DFT results

With revTPSS, we obtain for GeHfP (P4/nmm) (remark: doubtful: it includes the strain energy of another functional's geometry) an E_f of -0.82 eV per atom.
Calculations on NaCl-type gallium monotelluride (uniaxially strained by -3% along [111], zero transverse strain) with LDA yield a density of states within about 0.2 eV of the Fermi energy of 0.366 states/eV per atom, a Fermi-surface average of vF of 12.27 10⁵ m/s, a total energy per atom referenced to zero strain of 5.880 meV per atom and a uniaxial tensile stress (negative in compression) of -2.740 GPa.
With PBEsol, we obtain for ordered ZnS₀.₈Te₀.₂ (I-4) (remark: without LO-TO splitting) an ω_max(Γ) of 326 cm^-1.
Calculations on KNa2RbAg2Bi2 (Pm) with PBEsol (remark: doubtful: the cell and its end members may not have kept one structure) yield a ΔE_mix vs. Pm K₃RbAg₂Bi₂ and Pm Na₃RbAg₂Bi₂ of 14.80 meV per atom.
Calculations on Au7Pt (Fm-3m) with BEEF-vdW yield a cell volume per atom of 18.2 A^3/atom.
With SOGGA11, we obtain for C₂CuV₄Zn (P-6m2) a cell volume per atom of 12.4 A^3/atom.
Calculations on A15 Mo3Sn (Pm-3n) (+1.6% biaxial strain in the (110) plane) with PET-MAD-S 1.6 (machine-learned potential) yield a minimum optical phonon frequency ω_min at the Γ point (imaginary modes negative) of 97.44 cm^-1.
Calculations on Ag₃Ni (P4/mmm) with PBEsol yield a bulk elastic modulus of 138 GPa.
Calculations on C₂TaTi (P4/mmm) with r²SCAN-L yield a density of states within about 0.2 eV of the Fermi energy of 0.301 states/eV per atom and a Fermi-surface average of vF of 6.812 10⁵ m/s.
With r2SCAN, we obtain for ordered Sr₀.₅Ca₀.₅CuSi (P4mm) (in the SrCaIr₂Si₂ lattice) a density of states within about 0.2 eV of the Fermi energy of 0.449 states/eV per atom, an intraband plasma frequency ωp (isotropic average) of 3.995 eV, an ab-plane unscreened plasma frequency of 4.494 eV, a Drude ħω_p (c-axis component) of 2.737 eV, an orientation-averaged ρλ product of 17.40 10⁻¹⁶ Ω m² and a resistivity–mean free path product in the basal plane of 14.01 10⁻¹⁶ Ω m².
Calculations on WPt2Ni (Pmmm) with SOGGA yield a cell volume per atom of 13.8 A^3/atom.
Calculations on ordered Hg₀.₂₅Cd₀.₅Zn₀.₂₅Te (I-4) with r2SCAN yield a minimum optical phonon frequency ω_min at the Γ point (imaginary modes negative) of 30.70 cm^-1, a lattice thermal conductivity at 300 K, averaged over x, y and z of 1.748 W/mK, a κL (⊥ c, 300 K) of 1.863 W/mK, a c-axis phonon thermal conductivity κph at T = 300 K of 1.518 W/mK and a mean phonon thermal conductivity κph at 300 K, excluding phonon-isotope scattering of 1.756 W/mK.
With PBEsol, we obtain for Ag₃AuSe₂ (R32) (remark: doubtful) a mean electronic dielectric constant ε∞ of 11.33 and a long-wavelength refractive index n∞ averaged over polarisation directions of 3.366.
With r²SCAN+SOC, we obtain for Pt2Ag (P-3m1) a density of states within about 0.2 eV of the Fermi energy of 0.884 states/eV per atom and a Fermi-surface average of vF of 4.516 10⁵ m/s.
With HSE06, we obtain for C₆GeSi₅ (Pmm2) a cell volume per atom of 10.5 A^3/atom.
Calculations on Br₂Cs₂HfI₄ (C2/m) with HSE06 yield a calculated Eg of 3.22 eV.
With PET-OMAD-S (machine-learned potential), we obtain for MgTe₃Zn₂ (P-4m2) a cell volume per atom of 29.7 A^3/atom.
With LDA, we obtain for Al₃As₂P (P6₃mc) a cell volume per atom of 21.7 A^3/atom.
Calculations on BaO₆PbW₂ (Fm-3m) with HSE06 yield a bulk elastic modulus of 218 GPa.
With PET-OMAD-S (machine-learned potential), we obtain for ordered KLiSe₀.₅S₀.₅ (Imma) a bulk elastic modulus of 26 GPa.
With PBEsol, we obtain for ordered Cd₀.₂₅Zn₀.₇₅Se₀.₇₅Te₀.₂₅ (Pmm2) (ε_[010] = -1.2%, uniaxial) (remark: without LO-TO splitting) an ω_max(Γ) of 222 cm^-1.
Calculations on AgRu₇ (P4/mmm) with PBEsol yield a minimum optical phonon frequency ω_min at the Γ point (imaginary modes negative) of 73.46 cm^-1.
With MACE-MPA-0 (machine-learned potential), we obtain for PdPtAgGa (I4/mmm) (+2% biaxial strain in the (001) plane) a minimum optical phonon frequency ω_min at the Γ point (imaginary modes negative) of 66.02 cm^-1.
With SevenNet-l3i5 (machine-learned potential), we obtain for Cs₂KNb₂O₈Y (P3m1) a Debye characteristic temperature from elastic data of 277.5 K.
Calculations on ScPtCuZn (F-43m) with SCAN+rVV10 yield a cell volume per atom of 14.9 A^3/atom.
Calculations on Ag₂Cl₆PbSr (R-3) (at p = 4.5 GPa) with r2SCAN (remark: without LO-TO splitting) yield an ω_max(Γ) of 259 cm^-1.
Calculations on Cd3ZnTe3S (Pmm2) (-2% uniaxial strain along [001]) with HSE06 yield a distance from sulfur to the furthest atom in its first coordination sphere of 2.562 Å and a mean strain normal to the load axis of 0.783 %.
Calculations on CuCrSe₂ (copper chromium diselenide) (R3m) (at p = 10 GPa) with r2SCAN yield a minimum optical phonon frequency ω_min at the Γ point (imaginary modes negative) of 90.99 cm^-1.
Calculations on Al₃AsBi₄In₂ (R3m) with r2SCAN yield a D_calc of 6.213 g/cc, an average nearest-neighbour interatomic distance of 2.733 Å, a lattice parameter a of 4.509 Å, a c-axis lattice parameter of 55.61 Å and an average nearest-neighbor distance at the 4-coordinate Bi site of 2.798 Å.
With N12, we obtain for ordered Si₁.₅Ge₀.₅C (I-4m2) ((100) plane strained biaxially by +3%) a density of states within about 0.2 eV of the Fermi energy of 0.205 states/eV per atom and a mean in-plane normal stress in the tension-positive convention of 4.848 GPa.
With vdW-DF2, we obtain for GeS₃Se₃Zr₂ (P3m1) (remark: doubtful: the gap is so narrow that the bands may be crossed or inverted) a calculated Eg of 0.03 eV.
With r2SCAN, we obtain for ordered ZrSb₀.₅P₀.₅ (P6₃/mmc) a basal-plane ρe-ph at 300 K of 29.66 μΩ cm, a phonon-limited electrical resistivity ρc at 300 K of 32.70 μΩ cm, a λ of 0.160 and an electron mean free path (EMFP) at 300 K of 13.90 nm.